Computed values

We ran optB88-vdW on Cu3Au-type Ir3Nb and found that its elastic tensor component C44 is 235.4 GPa, its Poisson's ratio (Voigt–Reuss–Hill average) is 0.241, its speed of sound (longitudinal, polycrystalline) is 5.621 km/s, its aggregate shear-wave velocity VS is 3.285 km/s and its Debye temperature from elastic constants is 437.3 K.
When ordered Cd0.5Zn0.5Te in P3m1, #156 is calculated with PET-OMAD-S (machine-learned potential), the elastic tensor component C44 is 14.88 GPa.
When Ni4P3S5 in R3, #146 is calculated with MACE-MPA-0 (machine-learned potential), the elastic tensor component C44 is 66.99 GPa, the Poisson's ratio (Voigt–Reuss–Hill average) is 0.259, the speed of sound (longitudinal, polycrystalline) is 6.316 km/s, the aggregate shear-wave velocity VS is 3.602 km/s and the Debye temperature from elastic constants is 487.6 K.
We ran Stillinger-Weber (force field) on Hg3S2Se in P3m1, #156 and found that its elastic tensor component C44 is 20.01 GPa, its Poisson's ratio (Voigt–Reuss–Hill average) is 0.341, its speed of sound (longitudinal, polycrystalline) is 3.410 km/s, its aggregate shear-wave velocity VS is 1.676 km/s and its Debye temperature from elastic constants is 189.0 K.
We ran EAM (force field) on Cu2Ni2Co in R3m, #160 and found that its elastic tensor component C44 is 61.96 GPa, its Poisson's ratio (Voigt–Reuss–Hill average) is 0.292, its speed of sound (longitudinal, polycrystalline) is 5.244 km/s, its aggregate shear-wave velocity VS is 2.842 km/s and its Debye temperature from elastic constants is 420.9 K.
We ran PET-MAD-S 1.6 (machine-learned potential) on Tl2As2TiS6 in P-3, #147 and found that its elastic tensor component C44 is 9.77 GPa, its Poisson's ratio (Voigt–Reuss–Hill average) is 0.287, its speed of sound (longitudinal, polycrystalline) is 3.273 km/s, its aggregate shear-wave velocity VS is 1.788 km/s and its Debye temperature from elastic constants is 203.5 K.
We ran PET-OMat-S (machine-learned potential) on rutile VO2 (remark: doubtful: it relaxed to a cell whose proportions differ from the given one's by over 8%) and found that its elastic tensor component C44 is 116.5 GPa and its Poisson's ratio (Voigt–Reuss–Hill average) is 0.286.
We ran PET-OMat-S (machine-learned potential) on TiCo6Ge4Si2 in P-6m2 and found that its elastic tensor component C44 is 94.11 GPa, its Poisson's ratio (Voigt–Reuss–Hill average) is 0.254, its speed of sound (longitudinal, polycrystalline) is 6.481 km/s, its aggregate shear-wave velocity VS is 3.721 km/s and its Debye temperature from elastic constants is 529.5 K.
When ZnGeN2 in R3m, #160 is calculated with GGA-PBE, the elastic tensor component C44 is 68.26 GPa.
When BAlP2 in P3m1, #156 is calculated with PET-OMat-S (machine-learned potential), the elastic tensor component C44 is 68.80 GPa, the Poisson's ratio (Voigt–Reuss–Hill average) is 0.204, the empirical Vickers hardness estimate is 11.29 GPa, the speed of sound (longitudinal, polycrystalline) is 8.850 km/s, the aggregate shear-wave velocity VS is 5.398 km/s and the Debye temperature from elastic constants is 702.3 K.
When BiMgCeSb in P4/nmm, #129 is calculated with PET-OMat-S (machine-learned potential), the elastic tensor component C44 is 27.30 GPa.
When ordered Ba0.5Sr0.5PbO3 in P4/mmm, #123 is calculated with GGA-PBE, the elastic tensor component C44 is 38.29 GPa, the Poisson's ratio (Voigt–Reuss–Hill average) is 0.274, the speed of sound (longitudinal, polycrystalline) is 4.763 km/s, the aggregate shear-wave velocity VS is 2.656 km/s and the Debye temperature from elastic constants is 348.7 K.
We ran GGA-PBE on W and found that its elastic tensor component C44 is 145.2 GPa, its Poisson's ratio (Voigt–Reuss–Hill average) is 0.288, its speed of sound (longitudinal, polycrystalline) is 5.160 km/s, its aggregate shear-wave velocity VS is 2.814 km/s and its Debye temperature from elastic constants is 369.9 K. Experimentally, it has a C44 of 160.7 GPa (single crystal, 298 K), a Poisson's ratio of 0.28 (bulk), a longitudinal speed of sound of 5220 m/s (298 K, annealed), a transverse speed of sound of 2890 m/s (298 K, annealed) and a Debye temperature of 310 K (bcc, mean value).
When wurtzite CdS in P63mc, #186 is calculated with MACE-MPA-0+D3(BJ) (machine-learned potential), the elastic tensor component C44 is 10.13 GPa, the Poisson's ratio (Voigt–Reuss–Hill average) is 0.405, the speed of sound (longitudinal, polycrystalline) is 3.866 km/s, the aggregate shear-wave velocity VS is 1.548 km/s and the Debye temperature from elastic constants is 177.8 K. In the lab, it shows a C44 of 15.3 GPa (greenockite, single crystal, 298 K, constant electric field), a Poisson's ratio of 0.38 (hexagonal, 293 K, polycrystal average from single-crystal data), a longitudinal speed of sound of 4.25 km/s (single crystal, low temperature, resonant Brillouin scattering), a transverse speed of sound of 1.8 km/s (300 K) and a Debye temperature of 219 K (wurtzite, 0 K).
When Al2LuLaO6 in P-3m1, #164 is calculated with MACE-MPA-0 (machine-learned potential), the elastic tensor component C44 is 120.3 GPa.
We ran SevenNet-l3i5+D3(BJ) (machine-learned potential) on Li2TaNbO6 in R-3 and found that its elastic tensor component C44 is 90.79 GPa, its Poisson's ratio (Voigt–Reuss–Hill average) is 0.257, its speed of sound (longitudinal, polycrystalline) is 6.527 km/s, its aggregate shear-wave velocity VS is 3.734 km/s and its Debye temperature from elastic constants is 559.1 K.
We ran Stillinger-Weber (force field) on ordered ZnS0.5Te0.5 in R3m, #160 and found that its elastic tensor component C44 is 28.08 GPa, its Poisson's ratio (Voigt–Reuss–Hill average) is 0.330, its speed of sound (longitudinal, polycrystalline) is 5.380 km/s, its aggregate shear-wave velocity VS is 2.711 km/s and its Debye temperature from elastic constants is 312.5 K.
When WVN in P4/nmm, #129 is calculated with PET-OMAD-S (machine-learned potential), the elastic tensor component C44 is 115.4 GPa, the Poisson's ratio (Voigt–Reuss–Hill average) is 0.306, the speed of sound (longitudinal, polycrystalline) is 6.172 km/s, the aggregate shear-wave velocity VS is 3.263 km/s and the Debye temperature from elastic constants is 490.3 K.
We ran PET-OMat-S (machine-learned potential) on NiFe4 in I4/mmm, #139 and found that its elastic tensor component C44 is 96.76 GPa and its Poisson's ratio (Voigt–Reuss–Hill average) is 0.329.
When wurtzite InP in P63mc, #186 is calculated with Vashishta (force field), the elastic tensor component C44 is 30.38 GPa.
When ordered Sn0.75Si0.25O2 in R-3, #148 is calculated with rigid-ion Morse (force field), the elastic tensor component C44 is 100.6 GPa, the Poisson's ratio (Voigt–Reuss–Hill average) is 0.304, the speed of sound (longitudinal, polycrystalline) is 7.593 km/s, the aggregate shear-wave velocity VS is 4.027 km/s and the Debye temperature from elastic constants is 616.1 K.
When PdPtFe in P3m1, #156 is calculated with PET-OMat-S (machine-learned potential) (remark: not the ground state), the elastic tensor component C44 is 58.65 GPa, the Poisson's ratio (Voigt–Reuss–Hill average) is 0.312, the speed of sound (longitudinal, polycrystalline) is 4.370 km/s, the aggregate shear-wave velocity VS is 2.284 km/s and the Debye temperature from elastic constants is 312.0 K.
We ran PET-OMat-S (machine-learned potential) on AuAgSr2P2 in P-6m2, #187 and found that its elastic tensor component C44 is 28.89 GPa.
We ran PET-OMat-S (machine-learned potential) on V2GdGe2 in I4/mmm, #139 and found that its elastic tensor component C44 is 85.58 GPa and its Poisson's ratio (Voigt–Reuss–Hill average) is 0.311.
When Pt9Re in P-6m2, #187 is calculated with PET-OMat-S (machine-learned potential), the elastic tensor component C44 is 34.11 GPa.
We ran SevenNet-0 (machine-learned potential) on Au2In6Pb in P-3m1 and found that its elastic tensor component C44 is 6.76 GPa, its Poisson's ratio (Voigt–Reuss–Hill average) is 0.429, its speed of sound (longitudinal, polycrystalline) is 2.349 km/s, its aggregate shear-wave velocity VS is 0.830 km/s and its Debye temperature from elastic constants is 92.97 K.
When GaIn2N3 in I-4m2, #119 is calculated with GGA-PBEsol, the elastic tensor component C44 is 93.24 GPa, the Poisson's ratio (Voigt–Reuss–Hill average) is 0.310, the empirical Vickers hardness estimate is 9.808 GPa, the speed of sound (longitudinal, polycrystalline) is 5.915 km/s, the aggregate shear-wave velocity VS is 3.105 km/s and the Debye temperature from elastic constants is 428.7 K.
When TaNbP2 in P-3m1 is calculated with SevenNet-0 (machine-learned potential), the elastic tensor component C44 is 65.24 GPa.
When CrWNbN3 in P3m1, #156 is calculated with MACE-MPA-0 (machine-learned potential) (remark: not the ground state), the elastic tensor component C44 is 98.87 GPa, the Poisson's ratio (Voigt–Reuss–Hill average) is 0.316, the speed of sound (longitudinal, polycrystalline) is 7.148 km/s, the aggregate shear-wave velocity VS is 3.711 km/s and the Debye temperature from elastic constants is 576.2 K.
We ran MACE-MPA-0 (machine-learned potential) on Mg3Pb2As2O2 in I4/mmm, #139 and found that its elastic tensor component C44 is 29.90 GPa.
We ran PET-OMat-S (machine-learned potential) on Ti3Hf4C3N4 in I4mm, #107 and found that its elastic tensor component C44 is 149.7 GPa.
We ran PET-OMAD-S (machine-learned potential) on B5NP2As2 in R3m and found that its elastic tensor component C44 is 105.4 GPa.